DFT results

Q: What does r2SCAN+U give for NbV3O8 [C2, #5]?
A: The mean atomic volume is 10.5 Å^3/atom.

Q: What does r2SCAN give for Y3MgSn2 [P312, #149]?
A: The crystallographic density Dx is 5.48 g cm⁻³, the energy relative to competing phases is 97 meV atom⁻¹, the cohesive energy Ec is 4.08 eV/atom and the Fermi-level density of states is 0.50 per eV per atom.

Task: estimate the r2SCAN result for SrRu2O4 [I41/amd].
Answer: E_form -1.64 eV/atom

Task: estimate the r2SCAN result for CoZnB [Cmcm].
Answer: mean atomic volume 9.8 Å^3/atom